Simulation summary

gas-phase reaction SiF3(hmds) → SiF3 + hmds, hmds: bis(trimethylsilyl)amido by a collision-limit estimate on ωB97M(2)//PBE0-D3(BJ) (remark: not checked against measurements) → upper limit of log10 k∞ (k∞ in s⁻¹) at 200 °C -37.1, upper limit of log10 k∞ (k∞ in s⁻¹) at 300 °C -27.0, upper limit of log10 k∞ (k∞ in s⁻¹) at 400 °C -19.9
gas-phase reaction GeH2(PH3) → GeH2 + PH3 by a collision-limit estimate on ωB97M-V//PBE0-D3(BJ) (remark: not checked against measurements) → upper limit of log10 k∞ (k∞ in s⁻¹) at 200 °C 8.2, upper limit of log10 k∞ (k∞ in s⁻¹) at 300 °C 9.6, upper limit of log10 k∞ (k∞ in s⁻¹) at 400 °C 10.6
the gas-phase reaction PdCl2(cod) → PdCl2 + cod, cod: 1,5-cyclooctadiene by a collision-limit estimate on PBE0-D3(BJ) (remark: not checked against measurements; spin-orbit coupling is treated only roughly) → upper limit of log10 k∞ (k∞ in s⁻¹) at 200 °C -9.6, upper limit of log10 k∞ (k∞ in s⁻¹) at 300 °C -4.6, upper limit of log10 k∞ (k∞ in s⁻¹) at 400 °C -1.0
gas-phase reaction GaH2(NEtMe) → GaH(NEtMe) + H by a collision-limit estimate on ωB97M(2)//PBE0-D3(BJ) (remark: not checked against measurements) → upper limit of log10 k∞ (k∞ in s⁻¹) at 200 °C -21.6, upper limit of log10 k∞ (k∞ in s⁻¹) at 300 °C -14.9, upper limit of log10 k∞ (k∞ in s⁻¹) at 400 °C -10.2
gas-phase reaction BF2Cl → BFCl + F by a collision-limit estimate on ωB97M(2)//PBE0-D3(BJ) (remark: not checked against measurements) → upper limit of log10 k∞ (k∞ in s⁻¹) at 200 °C -59.5, upper limit of log10 k∞ (k∞ in s⁻¹) at 300 °C -46.1, upper limit of log10 k∞ (k∞ in s⁻¹) at 400 °C -36.6
gas-phase reaction MgCpPh → MgCp + Ph by a collision-limit estimate on ωB97M-V//PBE0-D3(BJ) (remark: not checked against measurements) → upper limit of log10 k∞ (k∞ in s⁻¹) at 200 °C -17.8, upper limit of log10 k∞ (k∞ in s⁻¹) at 300 °C -11.6, upper limit of log10 k∞ (k∞ in s⁻¹) at 400 °C -7.2
gas-phase reaction MoCl5 → MoCl4 + Cl by a collision-limit estimate on r²SCAN-D4//PBE0-D3(BJ) (remark: not checked against measurements) → upper limit of log10 k∞ (k∞ in s⁻¹) at 200 °C -5.6, upper limit of log10 k∞ (k∞ in s⁻¹) at 300 °C -1.8, upper limit of log10 k∞ (k∞ in s⁻¹) at 400 °C 0.9
the gas-phase reaction Si(SiMe3)F3 → SiF3 + SiMe3 by a collision-limit estimate on ωB97M(2)//PBE0-D3(BJ) (remark: not checked against measurements) → upper limit of log10 k∞ (k∞ in s⁻¹) at 200 °C -20.8, upper limit of log10 k∞ (k∞ in s⁻¹) at 300 °C -13.8, upper limit of log10 k∞ (k∞ in s⁻¹) at 400 °C -8.9